We ran HSE06 hybrid DFT on nickel substituting for carbon (Ni_C) in 4H-SiC in No. 186 (4H structure, nickel shifted off the quasicubic carbon site to an interstitial-like position next to the vacancy, charge state +2) (remark: from a small supercell, whose images affect the defect strongly) and found that its distance from Ni to C (the 2nd to 3rd nearest C among the neighbors of Ni and of its starting site) is 2.14 Å, its stretching force constant between Ni and C (the 2nd to 3rd nearest C among the neighbors of Ni and of its starting site) is 3.8 eV/Å², its distance from Ni to Si (the 4th nearest Si among the neighbors of Ni and of its starting site) is 3.33 Å and its stretching force constant between Ni and Si (the 4th nearest Si among the neighbors of Ni and of its starting site) is -1.7 eV/Å².

When a nickel substitutional (Ni_C) in cubic diamond (C) (charge state +1, 1 unpaired electron) is calculated with r2SCAN meta-GGA (remark: rough, as its spin state depends on the k-points), the distance from Ni to C (the nearest C) is 1.76 Å and the distance from Ni to C (the 2nd to 4th nearest C) is 1.76 Å.